Task: estimate the EAM (force field) result for the (101) surface of Pt4Au (I4/m) (10.0 Å film).
Answer: surface energy 1.50 J/m²

Q: What does GGA-PBEsol give for the (110) surface of CuZnAs (F-43m) (8.1 Å film)?
A: The surface energy is 0.85 J/m².

Q: What does EAM (force field) give for the (110) surface of Ta5Cu (C2/m) (6.4 Å film)?
A: The surface energy is 2.39 J/m².

Q: What does MS0 give for the La2Pd2Sn (100) surface (P4/mbm) (11.7 Å thin film) (remark: doubtful: it includes the strain energy of another functional's geometry)?
A: The surface energy is 1.14 J/m².

Q: What does GGA-PBEsol give for the YSeO3F (001) surface (P21/c) (10.6 Å thin film)?
A: The surface energy is 0.52 J/m².

Q: What does HSEsol give for the (001) surface of ZrInSn (Cmcm) (8.3 Å film) (remark: doubtful: it includes the strain energy of another functional's geometry)?
A: The surface energy is 1.37 J/m².

Task: estimate the r²SCAN result for the RuRh3Co2 (11-20) surface (P3m1) (4.0 Å thin film).
Answer: surface energy 2.54 J/m²

Task: estimate the r2SCAN+SOC result for the ZrPtGa2 (001) surface (Pnma) (9.8 Å thin film) (remark: doubtful: it includes the strain energy of another functional's geometry).
Answer: surface energy 1.89 J/m²

Task: estimate the r²SCAN result for the Mn2Rh3Ge (010) surface (Cmmm) (19.2 Å thin film).
Answer: surface energy 1.67 J/m²

Q: What does HSE give for the (111) surface of Co6BSn2 (Fm-3m) (4.3 Å film) (remark: doubtful: it includes the strain energy of another functional's geometry)?
A: The surface energy is 0.23 J/m².

Q: What does GGA-PBEsol give for the Sc2Zn (100) surface (Pnma) (6.1 Å thin film)?
A: The surface energy is 1.63 J/m².

Task: estimate the LDA result for the Sc5AsTe5 (100) surface (C2/m) (6.0 Å thin film) (remark: doubtful: it includes the strain energy of another functional's geometry).
Answer: surface energy 1.19 J/m²

Q: What does r2SCAN+rVV10 give for the Pb7S2Se2Te3 (110) surface (P-1) (8.5 Å thin film)?
A: The surface energy is 0.47 J/m².

Task: estimate the GGA-PBEsol result for the LaRhSn (10-10) surface (P-62m) (19.3 Å thin film).
Answer: surface energy 1.20 J/m²

Q: What does PET-MAD-S 1.6 (machine-learned potential) give for the (100) surface of InGaAl3P5 (Imm2) (5.9 Å film)?
A: The surface energy is 0.96 J/m².

Task: estimate the SevenNet-l3i5 (machine-learned potential) result for the Mg2AuAg (110) surface (Fm-3m) (13.8 Å thin film).
Answer: surface energy 0.66 J/m²